At the r²SCAN ΔSCF on r²SCAN+rVV10 geometries level, a surface Zr atom (bonded to 6 O, and to O of the adsorbate; 1.3 Å below the adsorbate-free surface's top heavy atom; one of 3 alike) beside intact adsorbed Si(OEt)4 on bare monoclinic ZrO2(-111) (coverage 0.75 per nm²) (remark: its lab check passed, but had no case like this; less sure for a transition metal in a compound) shows a Zr 3d5/2 core-level shift with respect to the substrate line of 0.17 eV, a Zr 3d5/2 CLS in the initial-state approximation, relative to the substrate peak of 0.09 eV and a relaxation contribution to the Zr 3d5/2 chemical shift with respect to the substrate peak of 0.08 eV.